Computed values

clean (110) surface of tungsten, surface W atom (bonded to 10 W, and to 2 Si of the adsorbate; level with the adsorbate-free surface's top heavy atom) beside reacted Si2Cl6 (split into ClSi (on W), Cl2Si (on W) and 3 × Cl (on W)), coverage 0.88 per nm²
functional: r2SCAN on r2SCAN+rVV10 geometries
remark: other products may be lower
W Bader charge (ground state): -0.03 e
final-state partial charge on W from Bader analysis, including the charge of the core hole: -0.75 e